First-principles data

r2SCAN predicts that Na2HgZnF8 in P-1 has an electron mass (at 13° from [10−1]) of 18 m_e. r2SCAN+rVV10 gives DyLa₂Tl₃Se₆ in No. 12 an electron mass (at 8° from a) of 0.63 m_e, an electron mass (along b) of 1.0 m_e and an electron mass (at 8° from the normal to the ab plane) of 2.3 m_e. r2SCAN+rVV10 gives C₉H₉NO₂ in No. 2 an electron mass (at 22° from the normal to the bc plane) of 1.3 m_e, an electron mass (at 21° from [01−1]) of 2.6 m_e and an electron mass (at 12° from [011]) of 24 m_e. r2SCAN+U gives CrMnLiO₄ in No. 74 an electron mass (along a) of 1.0 m_e, an electron mass (along b) of 1.7 m_e and an electron mass (along c) of 13 m_e. r2SCAN gives Y₄Ge₃S₁₂ in No. 161 an electron mass (in the ab plane) of 5.1 m_e and an electron mass (along c) of 2.2 m_e. r2SCAN predicts that Ti2Pd2InBi in I-42d has an electron mass (in the ab plane) of 1.1 m_e and an electron mass (along c) of 1.1 m_e. r2SCAN+U predicts that PtCoTeO₆ in No. 102 has an electron mass (in the ab plane) of 0.54 m_e and an electron mass (along c) of 0.77 m_e. r2SCAN predicts that CoPmH₆ in No. 166 has an electron mass (in the ab plane) of 0.66 m_e and an electron mass (along c) of 0.69 m_e. r2SCAN+rVV10 gives C₈H₁₄O₈ in No. 2 an electron mass (at 8° from [1−1−1]) of 8.8 m_e, an electron mass (at 18° from [111]) of 13 m_e and an electron mass (at 13° from [01−1]) of 48 m_e. r2SCAN+rVV10 predicts that Sn2GeTe3 in P-3m1 has an electron mass (in the ab plane) of 0.16 m_e and an electron mass (along c) of 0.098 m_e. r2SCAN+rVV10 predicts that K₆IBr₃Cl₂ in No. 12 has an electron mass (at 2° from the normal to the ab plane) of 0.41 m_e and an electron mass (across that direction) of 0.40 m_e. r2SCAN+rVV10 predicts that LiTlNpSe3 in Cmcm has an electron mass (along c) of 1.6 m_e, an electron mass (along a) of 3.5 m_e and an electron mass (along b) of 22 m_e.